{"compound": "reaction Mo(C3H5)(C5H5)(CO)2 + AlH(CH₃)₂ → MoH(C5H5)(CO)2 + Al(CH₂CHCH₂)(CH₃)₂ in the gas phase", "method": "transition-state theory with Eckart tunneling on PBE0-D3(BJ)//ωB97X-D3(BJ)", "remark": "not checked against measurements", "log₁₀ of the rate coefficient in cm³ molecule⁻¹ s⁻¹ at 100 °C in the high-pressure limit": -26.6, "log₁₀ of the rate coefficient in cm³ molecule⁻¹ s⁻¹ at 200 °C in the high-pressure limit": -23.2, "log₁₀ of the rate coefficient in cm³ molecule⁻¹ s⁻¹ at 300 °C in the high-pressure limit": -21.7, "log₁₀ of the rate coefficient in cm³ molecule⁻¹ s⁻¹ at 400 °C in the high-pressure limit": -20.7}
{"compound": "gas-phase ligand exchange Ru(CH3)Cp(CO)2 + Al(CH3)3 → Ru(CH3)2(CO)2 + Al(CH3)2Cp", "method": "transition-state theory with Eckart tunneling on r2SCAN-D4//ωB97X-D3(BJ)", "remark": "not checked against measurements; in ωB97M-V at 300 °C it's limited by the products' separation, so only an upper bound", "log₁₀ of the rate coefficient in cm³ molecule⁻¹ s⁻¹ at 100 °C in the high-pressure limit": -34.8, "log₁₀ of the rate coefficient in cm³ molecule⁻¹ s⁻¹ at 200 °C in the high-pressure limit": -29.0, "log₁₀ of the rate coefficient in cm³ molecule⁻¹ s⁻¹ at 300 °C in the high-pressure limit": -25.3, "log₁₀ of the rate coefficient in cm³ molecule⁻¹ s⁻¹ at 400 °C in the high-pressure limit": -23.0}
{"compound": "gas-phase formation of WO(OH)₄ and HF from WO(OH)₃F and H₂O by protonolysis", "method": "transition-state theory with Eckart tunneling on CCSD(T)//ωB97X-D3(BJ)", "remark": "the same calculation in ωB97M-V missed its lab check on rates; its basis overbinds saddles with such heavy atoms, so the barrier is probably too low", "log₁₀ of the rate coefficient in cm³ molecule⁻¹ s⁻¹ at 100 °C in the high-pressure limit": -16.2, "log₁₀ of the rate coefficient in cm³ molecule⁻¹ s⁻¹ at 200 °C in the high-pressure limit": -15.6, "log₁₀ of the rate coefficient in cm³ molecule⁻¹ s⁻¹ at 300 °C in the high-pressure limit": -15.3, "log₁₀ of the rate coefficient in cm³ molecule⁻¹ s⁻¹ at 400 °C in the high-pressure limit": -15.1}
{"compound": "the gas-phase ligand exchange ZrF4 + SiH(CH3)3 → ZrHF3 + SiF(CH3)3", "method": "transition-state theory with Eckart tunneling on r2SCAN-D4//ωB97X-D3(BJ)", "remark": "not checked against measurements", "log₁₀ of the rate coefficient in cm³ molecule⁻¹ s⁻¹ at 100 °C in the high-pressure limit": -25.3, "log₁₀ of the rate coefficient in cm³ molecule⁻¹ s⁻¹ at 200 °C in the high-pressure limit": -23.0, "log₁₀ of the rate coefficient in cm³ molecule⁻¹ s⁻¹ at 300 °C in the high-pressure limit": -21.5, "log₁₀ of the rate coefficient in cm³ molecule⁻¹ s⁻¹ at 400 °C in the high-pressure limit": -20.4}